{"compound": "cubic PtMoNb6", "space_group": "Pm-3", "method": "PBEsol", "Poisson's ratio νH in the Hill approximation": 0.332, "polycrystalline longitudinal sound velocity [km s⁻¹]": 5.593, "polycrystalline transverse sound velocity [km s⁻¹]": 2.808, "θD from elastic constants [K]": 364.2}